{"compound": "Bi2Sb2Si2Se3", "space_group": "P-3m1", "system": "temperature: 300", "method": "Boltzmann equation in PET-MAD (on a structure that the potential relaxed and DFT didn't)", "thermal-conductivity-weighted median phonon mean free path at room temperature from the BTE with a machine-learning interatomic potential [nm]": 59.5}
{"compound": "TlCa2BiS4", "space_group": "Cmmm", "method": "r²SCAN+rVV10", "ρ [g/cm3]": 5.21, "decomposition energy (negative if stable) [meV atom⁻¹]": 32, "atomization energy per atom [eV per atom]": 4.17}
{"compound": "Sc3CS2", "space_group": "R-3m", "method": "DFT (PBEsol)", "square-wire resistivity ρ (w = 8 nm, T = 300 K) [μΩ·cm]": 32.4}
{"compound": "bismuth arsenate", "space_group": "I41/a", "measured": "density = 7.64 g/cm³ (tetrarooseveltite, scheelite type, from X-ray cell)", "method": "r2SCAN meta-GGA", "ρ [g/cm3]": 7.60, "decomposition energy (negative if stable) [meV atom⁻¹]": -136, "atomization energy per atom [eV per atom]": 4.18}